Calculated properties

According to r2SCAN-L, an arsenic-for-boron substitution in copper(I) tetracyanoborate (CuBC$_{4}$N$_{4}$) (P$\bar{4}$3m) (substituted fraction x = 1/4) (remark: doubtful: it includes the strain energy of another functional's geometry) has a substitution energy of 4.12 eV.